Computed values

## anatase TiO2 (I41/amd), Ni on Ti's site, net spin 2 μB at charge +2 and 1 μB at charge +1
HISS results
remark: the same atoms are lower as another defect; such values missed their lab check
emission bandwidth at 0 K for electron capture by a center of charge +2: 0.56 eV

## c-In2O3, Zn substitutional on In paired with a Ti substitutional on In, charge +1, spin 1/2, on the In site with 6 O at a mean 2.19 Å and the In site with 6 O at a mean 2.19 Å, about C1 symmetry, nucleus: O with 3 In at 2.16 to 2.26 Å, with the most spin
PBEsol on HSE06 geometries results
remark: a lower, rearranged state exists
isotropic ¹⁷O HFCC: -23.3 MHz
¹⁷O anisotropic HFCC A_aniso (A∥ = A_iso + 2A_aniso): -81.6 MHz
nuclear quadrupole coupling constant of ¹⁷O: -6.92 MHz
spin density integrated over the atom's Voronoi cell: 0.555 electrons

## amorphous oxide of Ga and Zn in the atomic ratio 2:1, O atom (bonded to 2 Ga and 2 Zn; to 1 Ga and 2 Zn without the defect; 2.59 Å from the defect) at interstitial H (charge -1; as a hydroxyl; nearest metals Ga at 2.4 Å, Ga at 2.4 Å, Ga at 2.7 Å, Zn at 2.8 Å and Ga at 3.1 Å)
LAK on r2SCAN geometries results
remark: such values missed their lab check; a learned potential made the glass; metals trap two of the electrons; includes a lasting rearrangement of the glass
C_Q (e²qQ/h) of ¹⁷O: -2.88 MHz

## monoclinic HfO2 (P21/c), Ca on Hf's site next to a vacancy of O, on the O site with 3 Hf neighbours at a mean 2.08 Å, net spin 0 μB at charge 0 and 1 μB at charge -1, in a metastable form at charge -1
HSE06 results
remark: such energies were too low in their lab check
vertical defect-to-conduction-band transition energy, initial charge -1: 2.69 eV

## lead zirconium titanium oxide (Pb2ZrTiO6) (R3m), Cr substitutional on Pb, at the 3a Wyckoff position with 9 O nearest neighbours, average distance 2.77 Å
HSE06 results
remark: a lower state may be missing; less sure for a partly filled d or f shell; the host's gap is unsure; this method missed its lab check
(1+/3+) CTL above the VBM: 1.19 eV
(1+/3+) CTL below the CBM: 2.73 eV
(0/1+) CTL above the VBM: 1.87 eV
(0/1+) CTL below the CBM: 2.05 eV
(1−/0) CTL above the VBM: 3.06 eV
(1−/0) CTL below the CBM: 0.86 eV

## Si, substitutional Pt dopant paired with a substitutional Ge dopant, spin-polarized, total moment 0 μB at charge state 0 and 1 μB at charge state -1
r2SCAN results
remark: the spin is unsure; the pair isn't bound at some charges; the carrier changes its orbital on the way; such barriers missed their lab check, and real ones can be far lower
E_b,n (classical, CC diagram, q = 0 before capture): 0.01 eV
Marcus barrier for electron capture in charge state 0: 0.01 eV

## aqueous [Ge(C2H3O2)2(OH)4]²⁻, octahedral, singlet, ligand bound by 2 carboxyl O; ligand, in any protonation state: acetate
ωB97M-V/SMD//B3LYP-D4 with no outer waters results
orbital energy of the HOMO: -9.893 eV
E_LUMO (possibly a diffuse state): 0.920 eV
gas-to-solution transfer energy (continuum solvent model): -856.3 kJ mol⁻¹
electric dipole moment μ (centre-of-mass origin): 9.00 D

## amorphous-phase Si4O5N2, reaction Si-O + H2 → Si-H + H-O of one molecule with one Si-O bond, one representative site, d(Si–O) = 1.62 Å, ∠Si–O–Si = 124°, attacked Si bound to 3 O + 1 N, leaving O to 2 Si
r2SCAN+rVV10 results
remark: a learned potential made the glass
zero-point energy correction to the pre-reaction complex energy (relative to the free gas and the empty glass): 0.06 eV

## a-HfO2/a-InGaZn4O7 stack, Hf atom (bonded to 5 O at 1.99 to 2.16 Å; 2.4 Å from the defect's centre; 0.4 Å into the amorphous HfO2 from the interface) at an O vacancy (charge +2; 0.6 Å into the amorphous InGaZn4O7 from the interface) in a stack
PBEsol ΔSCF on HSE06 geometries results
remark: atoms' shifts narrowly missed their lab check; one small model of the interface; includes a wider rearrangement of the stack; the frozen core made Hf's shifts 21% too large in test molecules
Hf 4f core-level shift with respect to the mean binding energy in the interior of a-HfO2 without the defect: 0.38 eV
initial-state part of ΔE_B(Hf 4f) w.r.t. the mean E_B of interior sites in amorphous HfO2 with the defect absent: 0.39 eV
Hf 4f CLS, screening part (ref. mean line inside defect-free a-HfO2): -0.01 eV

## anatase-phase TiO2 in which 1 Al and 1 V replace Ti atoms in a cell of 16 formula units, lowest-energy arrangement found, relaxed stress-free, SG Pm, a ≤ b per the ideal anatase lattice, single domain at 0 K with strain fixed
PBEsol results
remark: the same calculation in r2SCAN+rVV10 missed its lab check; the cell is polar, so this may be a frozen ferroelectric's response
average static permittivity ⟨ε_s⟩: 50.8
static dielectric constant along a: 68.4
static permittivity in the b direction: 52.0
c-axis static dielectric constant: 32.1

## Y-substituted InGaZnO4 (R3m, 11.1% of the Ga sublattice, 1.4×10²¹ cm⁻³), crystalline, Ga and Zn in distinct layers, ordered neutral dopants, lattice constants fixed at pristine r2SCAN values, SOC neglected
r2SCAN results
remark: the same calculation in HSE06 missed its lab check
computed doping-induced change in the separation of the host-like conduction and valence band edges: 0.114 eV

## α-AlF3(01-12) with one added AlF3 unit, ligand transfer F* + Al(CH3)3 → CH3* + AlF(CH3)2, which hands CH3 to the added Al atom (originally bonded to 5 F; already with 1 CH3 in place of as many F), 1.92 nm² cell
r2SCAN+rVV10 results
bond length of the newly formed C–Al bond in the product state: 1.94 Å